| Crystal | Case | Method | Remark | ⁶⁹Ga isotropic hyperfine coupling [MHz] | Ga-69 dipolar hyperfine constant A_dip (A∥ = A_iso + 2A_dip) [MHz] |
|---|---|---|---|---|---|
| wurtzite gallium mononitride | substitutional Li on the Ga site (LiGa), charge +1, spin 3/2, about Cs symmetry, nucleus: Ga with 4 N at 1.93 to 1.96 Å, 1.96 Å from the atom with the most spin, mean of 2 alike | DD-PBE0 on HSE06 geometries | a lower, rearranged state exists; the ground state is unsure; the isotropic part lacks core polarization | -32.6 | 0.66 |